Simulation summary

A surface Mo atom (bonded to 2 O and 10 Mo, and to C of the adsorbate; 1.2 Å below the adsorbate-free surface's top heavy atom) beside reacted W(CO)6 (split into C5O5W (on Mo and O) and CO (on Mo)) on Mo(110), with half a layer of O in threefold hollows (2×1) (coverage 0.89 per nm²) was studied in r2SCAN+rVV10 (remark: other products may be lower), where its smallest bonded Mo–O distance equals 2.06 angstrom, its longest Mo-O bond distance equals 2.07 angstrom, its min. Mo-Mo bond distance equals 2.63 angstrom, its largest bond length d(Mo–Mo) equals 3.23 angstrom and its surface–adsorbate Mo–C bond length equals 2.51 angstrom.
An O atom (bonded to 3 Ga; 3.89 Å from the defect) at an O vacancy holding two H (charge +2; as one H on metal and a hydroxyl; the missing O was bonded to 3 Ga; nearest metals Ga at 1.8 Å, Ga at 1.8 Å, Ga at 2.6 Å, Ga at 3.1 Å and Ga at 3.5 Å) in am-Ga<sub>2</sub>O<sub>3</sub> was studied in HSE06 on r2SCAN geometries (remark: such values missed their lab check; a learned potential made the glass), where its ¹⁷O NMR quadrupolar coupling parameter C_Q equals 4.42 MHz.
Cu on Y's site in YAl3N4 (Cm) (an ordered alloy, with the pure elements as reservoirs) was studied in HSE (remark: not converged with the cell's size; a hybrid suits this metal reservoir poorly; not checked against measurements), where its formation energy at the VBM for charge state +4 equals 1.34 eV.
Within LAK on r2SCAN geometries, an O atom (bonded to 2 In and 2 Ga; 3.88 Å from the defect) at an O vacancy holding two H (charge +2; as one H on metal and a hydroxyl; the missing O was bonded to 2 In, 1 Ga and 1 Zn; nearest metals Ga at 1.7 Å, Zn at 2.0 Å, In at 2.6 Å, In at 2.9 Å and Ga at 3.1 Å) in InGaZnO<sub>4</sub> (amorphous, low density, 5.53 g/cm³) (remark: such values missed their lab check; a learned potential made the glass) is found to have a ¹⁷O NMR quadrupolar coupling parameter C_Q of -2.36 MHz.